Relaxed structures from a DFT study of interstitial Cu at the As core of the perfect 60° dislocation in AlAs (F-43m)

They can include metastable forms and reference structures, such as a clean host or a free molecule. Learned potentials proposed many of the starting structures, and made any amorphous part.

The defect in the dipole's cell (Al288As288Cu, charge +1), relaxed in r2SCAN:
577
Lattice="18.933 -19.7561 -0.9002 22.6942 19.7561 0.4501 0 0 16.0645" pbc="T T T"
As 24.825 -0.434 -0.27
As 23.026 -3.706 -0.018
Al 18.338 -2.874 -0.03
Al 25.335 -2.867 -0.014
As 20.886 -6.992 0.146
Al 23.195 -6.171 0.119
As 16.093 -3.745 0.064
As 30.358 -3.427 0.148
As 20.663 -16.873 0.213
Al 23.033 -16.034 0.211
As 23.203 -13.566 0.232
Al 25.561 -12.769 0.244
As 25.621 -10.278 0.215
Al 20.942 -9.455 0.213
Al 27.964 -9.44 0.25
As 27.974 -6.92 0.178
Al 16.271 -6.193 0.217
Al 30.311 -5.993 0.238
Al 16.136 -16.055 0.272
As 16.291 -13.6 0.33
Al 18.594 -12.749 0.265
As 18.637 -10.29 0.264
Al 14.072 -9.496 0.387
As 14.013 -7.065 0.393
Al 11.628 -3.041 0.441
Al 32.898 -2.763 0.448
As 11.783 -10.305 0.516
As 11.14 -0.621 0.517
Al 9.46 -6.384 0.628
As 40.473 -0.438 0.615
Al 35.968 0.433 0.648
As 7.139 -7.061 0.734
As 33.576 -0.365 0.708
As 9.444 -3.991 0.757
As 36.523 2.853 0.787
Al 5.159 -2.843 0.893
Al 34.49 7.038 0.904
Al 32.189 3.945 0.953
As 32.171 6.345 1.008
As 5.745 -0.423 1.087
Al 1.211 0.449 1.058
Al 8.171 0.383 1.142
As 8.856 2.779 1.141
As 29.926 3.116 1.067
Al 29.845 10.281 1.111
As 11.332 6.024 1.237
Al 27.583 7.081 1.177
As 13.675 9.46 1.242
As 27.543 9.504 1.203
Al 11.364 3.488 1.271
As 25.33 6.187 1.298
Al 13.668 6.943 1.301
As 20.683 9.449 1.33
Al 16.023 10.279 1.309
Al 22.99 10.291 1.3
As 23.046 12.75 1.332
As 16.089 12.765 1.312
Al 25.35 13.608 1.29
As 16.255 2.849 1.43
Al 25.462 3.742 1.357
As 18.414 6.156 1.368
Al 20.725 6.987 1.358
Al 18.449 13.569 1.352
As 18.653 16.033 1.413
As 25.533 16.064 1.373
Al 21.029 16.884 1.419
As 23.22 2.859 1.458
Al 18.568 3.692 1.455
As 14.423 -0.523 1.556
Al 16.678 0.402 1.626
As 21.361 -0.438 1.713
As 28.267 -0.368 1.725
Al 23.625 0.423 1.699
As 19.521 -3.713 2
As 26.623 -3.655 2.036
Al 21.802 -2.877 1.96
Al 30.255 0.919 2.001
As 24.405 -6.976 2.142
Al 19.709 -6.17 2.146
Al 14.924 -2.929 2.058
Al 28.967 -2.764 2.089
Al 19.549 -16.035 2.229
Al 22.052 -12.74 2.241
As 22.109 -10.272 2.223
Al 24.438 -9.454 2.214
As 17.426 -7.012 2.225
Al 26.732 -6.136 2.164
As 17.219 -16.905 2.267
As 19.726 -13.575 2.266
As 29.125 -10.321 2.275
Al 17.494 -9.463 2.277
As 31.483 -6.888 2.273
Al 15.193 -12.746 2.35
As 15.208 -10.306 2.381
Al 12.868 -6.286 2.421
Al 33.865 -6.137 2.414
As 12.749 -3.866 2.42
Al 10.632 -9.54 2.545
As 34.032 -3.656 2.464
Al 36.468 -2.868 2.525
As 10.604 -7.136 2.61
As 37.024 -0.443 2.646
Al 39.397 0.421 2.63
Al 6.047 -6.222 2.766
Al 8.433 -3.111 2.809
Al 32.656 0.695 2.756
Al 35.52 3.782 2.813
As 6.125 -3.785 2.876
As 33.227 3.063 2.934
As 35.593 6.209 2.893
Al 31.033 7.105 3.037
As 8.999 -0.737 3.134
As 2.292 -0.409 3.058
Al 4.667 0.447 3.093
As 5.239 2.875 3.115
Al 28.778 3.906 3.104
As 30.997 9.514 3.098
Al 7.668 3.641 3.15
As 7.786 6.128 3.159
As 28.741 6.314 3.168
Al 10.159 6.911 3.228
Al 12.51 10.337 3.232
Al 26.412 10.314 3.227
As 12.667 2.741 3.302
As 14.887 6.135 3.328
Al 24.176 7.01 3.311
As 17.195 9.448 3.324
As 24.127 9.46 3.3
Al 19.526 10.272 3.338
As 26.439 12.752 3.282
Al 21.922 13.58 3.35
As 26.61 2.906 3.367
Al 14.998 3.652 3.403
As 21.893 6.161 3.369
Al 17.22 6.972 3.365
As 19.593 12.739 3.357
As 22.128 16.039 3.417
Al 24.464 16.916 3.396
Al 13.136 0.283 3.465
As 19.771 2.861 3.485
Al 22.053 3.705 3.453
As 17.885 -0.439 3.68
As 24.825 -0.434 3.745
Al 20.158 0.415 3.683
Al 27.05 0.493 3.688
As 23.026 -3.706 3.997
Al 18.337 -2.873 3.986
Al 25.335 -2.867 4.002
Al 23.195 -6.171 4.135
As 16.095 -3.747 4.085
As 20.663 -16.873 4.229
Al 23.033 -16.035 4.226
As 23.203 -13.567 4.248
As 25.621 -10.278 4.232
Al 20.942 -9.455 4.229
As 20.886 -6.992 4.161
As 27.974 -6.92 4.194
Al 16.271 -6.194 4.234
As 30.357 -3.427 4.164
Al 16.136 -16.057 4.286
As 16.292 -13.602 4.343
Al 25.561 -12.769 4.261
Al 18.594 -12.749 4.281
As 18.637 -10.29 4.279
Al 27.963 -9.44 4.266
Al 30.311 -5.993 4.254
Al 14.073 -9.499 4.404
As 14.015 -7.07 4.412
Al 11.624 -3.021 4.44
As 11.12 -0.64 4.374
As 11.783 -10.306 4.532
Al 32.898 -2.763 4.464
Al 9.459 -6.384 4.644
As 40.474 -0.438 4.629
As 33.574 -0.365 4.724
Al 35.967 0.433 4.664
As 7.139 -7.063 4.75
As 9.45 -3.998 4.771
As 36.523 2.852 4.802
Al 5.155 -2.843 4.908
Al 34.49 7.037 4.92
Al 32.189 3.945 4.969
As 32.171 6.345 5.024
As 5.735 -0.427 5.103
Al 1.213 0.448 5.071
Al 8.164 0.353 5.118
As 29.927 3.115 5.083
Al 29.844 10.28 5.127
As 8.851 2.763 5.155
Al 27.583 7.08 5.193
As 27.542 9.503 5.219
Al 11.356 3.472 5.276
As 11.331 6.015 5.251
As 25.329 6.187 5.314
Al 13.665 6.939 5.315
As 20.683 9.449 5.345
As 13.674 9.457 5.257
Al 16.022 10.278 5.325
Al 22.99 10.29 5.316
As 23.045 12.749 5.348
As 16.089 12.764 5.327
Al 25.35 13.608 5.306
As 16.253 2.847 5.445
Al 25.461 3.742 5.373
As 18.414 6.155 5.384
Al 20.724 6.986 5.374
Al 18.448 13.568 5.368
As 18.653 16.033 5.429
As 25.53 16.063 5.39
Al 21.028 16.884 5.434
As 23.22 2.859 5.473
Al 18.565 3.69 5.471
As 14.416 -0.523 5.554
Al 16.663 0.397 5.644
As 21.363 -0.439 5.726
As 28.267 -0.368 5.741
Al 23.627 0.423 5.713
As 19.523 -3.714 6.015
Al 21.804 -2.877 5.976
Al 30.255 0.919 6.019
As 26.623 -3.655 6.053
Al 14.92 -2.917 6.072
Al 28.967 -2.765 6.105
Al 19.548 -16.034 6.244
As 22.108 -10.272 6.239
Al 24.437 -9.454 6.23
As 17.429 -7.014 6.241
As 24.404 -6.976 6.159
Al 19.71 -6.17 6.162
Al 26.731 -6.136 6.18
As 17.218 -16.904 6.283
As 19.725 -13.574 6.282
Al 22.052 -12.739 6.256
As 29.125 -10.323 6.291
Al 17.495 -9.465 6.293
As 31.482 -6.889 6.289
Al 15.195 -12.752 6.365
As 15.212 -10.315 6.393
Al 12.865 -6.278 6.432
Al 33.865 -6.137 6.43
As 12.744 -3.858 6.423
As 34.032 -3.656 6.48
Al 36.468 -2.868 6.541
Al 10.632 -9.54 6.561
As 10.604 -7.136 6.626
Al 39.396 0.422 6.644
As 37.023 -0.443 6.661
Al 6.048 -6.221 6.78
Al 8.439 -3.11 6.815
Al 32.656 0.694 6.773
Al 35.52 3.78 6.829
As 6.128 -3.785 6.889
As 35.593 6.207 6.908
As 33.227 3.062 6.95
As 9.011 -0.737 7.125
As 2.286 -0.409 7.074
Al 4.66 0.447 7.102
As 5.238 2.874 7.131
Al 28.778 3.906 7.119
Al 31.033 7.105 7.053
As 30.998 9.513 7.114
Al 7.669 3.636 7.158
As 7.786 6.125 7.175
As 28.741 6.314 7.184
Al 10.159 6.907 7.239
Al 12.509 10.335 7.247
Al 26.411 10.314 7.243
As 12.665 2.735 7.311
As 14.886 6.133 7.343
Al 24.176 7.01 7.327
As 17.194 9.448 7.34
As 24.127 9.46 7.316
As 26.439 12.752 7.297
As 26.61 2.905 7.383
Al 14.996 3.649 7.415
As 21.893 6.161 7.385
Al 17.219 6.971 7.38
Al 19.525 10.271 7.354
As 19.591 12.738 7.372
Al 21.921 13.579 7.365
As 22.125 16.039 7.432
Al 24.46 16.916 7.41
Al 13.128 0.274 7.46
As 19.772 2.861 7.5
Al 22.053 3.706 7.469
As 17.895 -0.44 7.688
Al 20.164 0.416 7.696
Al 27.05 0.493 7.705
As 24.825 -0.434 7.762
As 23.026 -3.706 8.014
Al 18.339 -2.873 8
Al 25.335 -2.867 8.018
As 16.098 -3.747 8.096
As 20.661 -16.873 8.245
Al 23.032 -16.033 8.238
As 25.621 -10.279 8.247
Al 20.942 -9.455 8.246
As 20.886 -6.991 8.179
As 27.974 -6.921 8.21
Al 16.273 -6.194 8.248
Al 23.195 -6.171 8.152
As 30.358 -3.427 8.18
Al 16.136 -16.056 8.304
As 23.202 -13.565 8.264
Al 25.561 -12.771 8.275
Al 18.593 -12.749 8.298
As 18.636 -10.29 8.297
Al 27.964 -9.442 8.281
Al 30.311 -5.994 8.27
As 16.291 -13.6 8.363
Al 14.076 -9.51 8.414
As 14.023 -7.085 8.41
Al 11.626 -3.022 8.443
As 11.115 -0.64 8.388
As 11.784 -10.31 8.547
Al 32.898 -2.763 8.481
As 40.468 -0.438 8.645
Al 9.459 -6.384 8.658
As 33.576 -0.366 8.741
Al 35.969 0.433 8.681
As 7.139 -7.064 8.765
As 9.451 -3.996 8.784
As 36.523 2.852 8.819
Al 5.15 -2.846 8.916
Al 34.49 7.035 8.936
Al 32.189 3.943 8.985
As 32.171 6.343 9.04
As 5.726 -0.429 9.113
Al 8.156 0.348 9.098
Al 1.204 0.45 9.083
As 29.926 3.114 9.099
Al 29.844 10.278 9.142
As 8.85 2.757 9.168
Al 27.583 7.08 9.209
As 27.542 9.502 9.235
Al 11.353 3.47 9.279
As 11.332 6.012 9.266
As 25.329 6.187 9.33
Al 13.665 6.939 9.329
As 13.674 9.457 9.273
Al 16.022 10.278 9.34
Al 22.989 10.29 9.332
As 16.088 12.764 9.343
Al 25.348 13.606 9.32
Al 25.462 3.742 9.389
As 18.414 6.156 9.399
Al 20.725 6.987 9.389
As 20.683 9.449 9.361
As 23.044 12.749 9.363
Al 18.448 13.568 9.384
As 18.652 16.033 9.445
As 25.526 16.061 9.404
Al 21.026 16.883 9.449
As 16.255 2.847 9.459
As 23.22 2.859 9.489
Al 18.567 3.692 9.486
As 14.437 -0.522 9.555
Al 16.682 0.397 9.649
As 21.364 -0.438 9.743
Al 23.627 0.423 9.73
As 28.267 -0.369 9.758
As 19.522 -3.713 10.032
Al 21.803 -2.877 9.993
Al 30.255 0.918 10.033
As 26.623 -3.655 10.069
Al 14.933 -2.916 10.086
Al 28.967 -2.765 10.121
Al 24.437 -9.455 10.246
As 24.404 -6.977 10.174
Al 19.709 -6.17 10.179
Al 26.731 -6.137 10.196
As 17.219 -16.905 10.3
Al 19.548 -16.035 10.261
As 19.725 -13.575 10.299
Al 22.052 -12.74 10.273
As 22.108 -10.272 10.256
As 29.125 -10.325 10.306
Al 17.493 -9.463 10.31
As 17.426 -7.011 10.259
As 31.482 -6.889 10.305
Al 15.194 -12.746 10.385
As 15.208 -10.307 10.416
Al 12.878 -6.315 10.433
Al 33.865 -6.138 10.446
As 12.771 -3.904 10.398
As 34.032 -3.656 10.496
Al 10.631 -9.546 10.576
As 10.605 -7.141 10.638
Al 36.468 -2.868 10.558
As 37.024 -0.444 10.678
Al 39.397 0.421 10.663
Al 6.044 -6.227 10.794
Al 8.422 -3.125 10.818
Al 32.656 0.694 10.788
Al 35.52 3.781 10.846
As 6.114 -3.79 10.902
As 35.593 6.208 10.926
As 33.227 3.062 10.967
As 2.276 -0.409 11.087
Al 4.642 0.453 11.103
As 5.236 2.875 11.145
Al 28.777 3.904 11.135
Al 31.032 7.103 11.069
As 30.996 9.51 11.129
As 8.928 -0.728 11.152
Al 7.667 3.634 11.168
As 7.786 6.122 11.19
As 28.74 6.313 11.199
As 12.671 2.766 11.335
Al 10.158 6.906 11.254
Al 24.176 7.009 11.343
As 24.126 9.459 11.332
Al 12.509 10.335 11.263
Al 26.41 10.312 11.258
As 26.435 12.75 11.313
As 26.61 2.905 11.399
Al 15.013 3.664 11.432
As 14.89 6.142 11.359
As 21.893 6.161 11.401
Al 17.224 6.975 11.396
As 17.195 9.451 11.356
Al 19.526 10.273 11.37
As 19.591 12.739 11.389
Al 21.92 13.579 11.381
As 22.124 16.039 11.448
Al 24.458 16.914 11.424
Al 13.247 0.354 11.474
As 19.772 2.862 11.515
Al 22.054 3.706 11.485
As 17.894 -0.439 11.705
Al 20.165 0.416 11.714
Al 27.05 0.493 11.721
As 24.825 -0.434 11.778
As 23.026 -3.706 12.03
Al 18.341 -2.871 12.019
Al 25.335 -2.867 12.034
As 11.194 -0.769 12.036
As 16.096 -3.743 12.117
As 20.886 -6.992 12.195
As 27.974 -6.921 12.226
Al 23.195 -6.171 12.168
As 30.357 -3.427 12.197
As 20.662 -16.874 12.262
Al 16.136 -16.056 12.32
Al 23.032 -16.034 12.256
As 23.203 -13.567 12.28
Al 25.561 -12.771 12.291
Al 18.594 -12.749 12.314
As 18.636 -10.29 12.313
As 25.621 -10.279 12.263
Al 20.942 -9.455 12.261
Al 27.963 -9.441 12.297
Al 16.271 -6.192 12.267
Al 30.311 -5.994 12.286
As 16.291 -13.6 12.379
Al 14.073 -9.496 12.44
As 14.013 -7.065 12.446
Al 11.64 -3.138 12.415
Al 32.898 -2.763 12.497
As 11.783 -10.306 12.565
Al 9.455 -6.398 12.67
As 40.473 -0.438 12.664
Al 35.968 0.433 12.697
As 7.134 -7.068 12.78
As 9.436 -4.007 12.79
As 33.575 -0.366 12.757
As 36.523 2.852 12.835
Al 5.145 -2.852 12.932
Al 32.189 3.945 13.002
Al 34.49 7.038 12.953
As 5.691 -0.426 13.119
Al 1.211 0.449 13.106
Al 8.089 0.374 13.141
As 29.926 3.116 13.116
As 32.171 6.345 13.056
As 8.847 2.76 13.188
Al 27.582 7.078 13.225
Al 29.842 10.274 13.158
Al 11.359 3.48 13.315
As 11.331 6.017 13.285
As 25.328 6.186 13.346
Al 13.667 6.941 13.348
As 13.674 9.458 13.29
As 27.54 9.501 13.251
Al 22.99 10.29 13.348
Al 25.347 13.605 13.337
Al 25.461 3.741 13.405
As 18.416 6.158 13.416
Al 20.726 6.987 13.406
As 20.683 9.449 13.378
Al 16.023 10.279 13.357
As 23.043 12.748 13.38
As 16.088 12.765 13.36
Al 18.449 13.568 13.4
As 25.522 16.061 13.42
As 16.259 2.85 13.477
As 23.219 2.859 13.505
Al 18.572 3.694 13.503
As 18.653 16.033 13.462
Al 21.028 16.884 13.467
As 14.426 -0.508 13.592
Al 16.686 0.402 13.67
Al 23.627 0.422 13.747
As 21.363 -0.439 13.761
As 28.267 -0.368 13.774
As 19.522 -3.713 14.049
Al 21.804 -2.877 14.01
As 26.623 -3.655 14.085
Al 14.927 -2.912 14.101
Al 28.967 -2.765 14.137
Al 30.255 0.919 14.051
As 24.404 -6.977 14.19
Al 19.71 -6.17 14.195
Al 26.732 -6.136 14.212
As 17.219 -16.905 14.316
Al 19.548 -16.035 14.278
As 19.725 -13.575 14.315
Al 22.052 -12.74 14.289
As 22.109 -10.272 14.271
As 29.125 -10.322 14.323
Al 17.494 -9.464 14.326
Al 24.438 -9.455 14.262
As 17.427 -7.012 14.274
As 31.483 -6.888 14.321
Cu 11.055 -0.53 14.293
Al 15.194 -12.747 14.4
As 15.209 -10.308 14.431
Al 12.865 -6.273 14.47
Al 33.865 -6.137 14.463
As 12.741 -3.84 14.459
As 34.032 -3.656 14.512
Al 10.633 -9.538 14.593
Al 36.469 -2.868 14.574
As 10.604 -7.131 14.657
As 37.024 -0.443 14.694
Al 39.397 0.421 14.68
Al 6.043 -6.23 14.812
Al 8.425 -3.152 14.842
Al 32.656 0.695 14.805
As 6.112 -3.792 14.919
Al 35.52 3.781 14.862
As 35.593 6.208 14.942
As 33.227 3.063 14.983
As 2.288 -0.409 15.11
Al 4.66 0.451 15.146
Al 31.033 7.106 15.085
As 30.998 9.515 15.146
As 8.866 -0.743 15.176
As 5.238 2.876 15.163
Al 7.666 3.639 15.191
Al 28.778 3.907 15.152
As 7.786 6.126 15.207
As 28.741 6.315 15.216
Al 10.158 6.91 15.274
As 24.125 9.459 15.348
Al 12.51 10.336 15.28
Al 26.41 10.311 15.275
As 26.434 12.749 15.329
As 12.675 2.76 15.359
As 26.61 2.906 15.416
As 14.89 6.143 15.376
As 21.893 6.16 15.417
Al 17.224 6.976 15.413
Al 24.176 7.009 15.359
As 17.196 9.451 15.373
Al 19.527 10.273 15.387
As 19.593 12.739 15.405
Al 21.922 13.58 15.398
Al 24.462 16.916 15.446
Al 13.2 0.324 15.541
As 19.772 2.861 15.533
Al 15.012 3.663 15.45
Al 22.053 3.705 15.502
As 22.127 16.039 15.466
As 17.889 -0.44 15.726
Al 20.162 0.415 15.731
Al 27.05 0.493 15.737
